Calculated properties

magnesium cadmium zinc oxide (MgCd2ZnO4) (Pm), -1.6% equibiaxial strain in (100) | PBEsol | mh* (harmonic average over directions) 0.354 m₀ | energy relative to the unstrained structure 2.823 meV per atom | average in-plane stress (σxx + σyy)/2 (tensile > 0) -2.022 GPa
Rh2O3(II)-type In2O3, +0.5% equibiaxial strain in (001) | SCAN (remark: doubtful) | mh* (harmonic average over directions) 2.133 m₀
Ge8S3Se3Te2 (Pm) | LDA | mh* (harmonic average over directions) 0.310 m₀
SrAgSeBr (P4/nmm) | PBE | mh* (harmonic average over directions) 0.548 m₀
indium aluminum oxide (In3AlO6) (Cm) | PBEsol | mh* (harmonic average over directions) 1.515 m₀
palmierite-type Sr3V2O8 | PBE (remark: doubtful) | mh* (harmonic average over directions) 2.092 m₀
indium gallium aluminum nitride (In2GaAl3N6) (Cm), -0.75% equibiaxial strain in (001) | PBEsol | mh* (harmonic average over directions) 1.281 m₀ | energy relative to the unstrained structure 1.396 meV per atom | average in-plane stress (σxx + σyy)/2 (tensile > 0) -2.354 GPa
Sn2ZrTiO6 (P4mm) | PBE | mh* (harmonic average over directions) 0.456 m₀
TaNO (C2/m), -1.6% equibiaxial strain in (001) | r2SCAN | mh* (harmonic average over directions) 1.008 m₀ | energy relative to the unstrained structure 11.32 meV per atom | average in-plane stress (σxx + σyy)/2 (tensile > 0) -8.176 GPa
SbSBr (Pnma) | LDA | mh* (harmonic average over directions) 0.766 m₀
tin bismuth telluride (SnBi4Te7) (P-3m1) | rev-vdW-DF2 | mh* (harmonic average over directions) 0.080 m₀
silver copper nitride (Ag3Cu3N2) (P-4m2) | PBE | mh* (harmonic average over directions) 0.273 m₀ | GH 23.54 GPa | Hill Young's modulus EH 64.89 GPa | elastic stiffness constant C11 175.0 GPa | elastic stiffness constant C12 46.51 GPa
SnGeSb4Se8, freestanding sheet | r2SCAN | mh* (harmonic average over directions) 0.828 m₀
bismuth sulfide (Bi2S3), freestanding sheet, isotropic in-plane strain of -2% | WC | mh* (harmonic average over directions) 0.870 m₀
GeSi4 (R3m), +2% [0001] uniaxial strain | LDA | mh* (harmonic average over directions) 0.190 m₀
Zn2Ge3Sn3O8 (P4mm) | LDA | mh* (harmonic average over directions) 1.528 m₀